Simulation summary

formula & symmetry & method & lowest optical phonon at the zone centre (negative if imaginary) [cm⁻¹] \\
\hline
gamma-InSe & No. 160 & r²SCAN+D3(BJ)-ATM & 40.40 \\
Os$_4$Li$_3$Si$_3$ (osmium lithium silicide) & No. 12 & PET-MAD-S 1.6 (machine-learned potential) & 92.86 \\